Calculated properties

| compound | space group | system | theory | remark | mean atomic volume [Å^3/atom] |
|---|---|---|---|---|---|
| rhombohedral Ba2ScBiO6 | No. 148 | - | DFT-HSE06 | doubtful | 14.6 |
| rhombohedral ZnAl4Sb4S | No. 160 | - | DFT (LDA) | - | 26.5 |
| tetragonal LiCaAs | No. 129 | - | WC | - | 27.5 |
| monoclinic ordered Sn0.375Si0.125Ge0.5 | No. 8 | at 1.5 GPa | DFT-HSE06 | - | 26.3 |
| trigonal CaInVF6 | No. 149 | -1.5% uniaxial strain along [0001] | PET-OMat-S (machine-learned potential) | - | 18.4 |
| monoclinic Cu2ZrTe3 | No. 12 | at 8 GPa | DFT-HSE06 | - | 22.3 |
| rhombohedral HgGa2Se2 | No. 166 | - | DFT (LDA) | - | 25.0 |
| SbSe2 | C2/m | - | HSE06+D3(BJ) | - | 26.2 |
| rhombohedral ordered In0.5Ga2.5BAs4 | No. 160 | - | DFT-r2SCAN | - | 21.2 |
| hexagonal LiICl2 | No. 194 | - | GAM | - | 28.9 |
| In3GaN4 | P-4m2 | - | MACE-MPA-0 (machine-learned potential) | - | 14.9 |
| orthorhombic LuNbO4 | No. 36 | - | DFT (LDA) | - | 12.8 |